First-principles data

Q: What does r2SCAN give for MgAl6O10 (Cm)?
A: The area % of the strongest Raman peak is 6.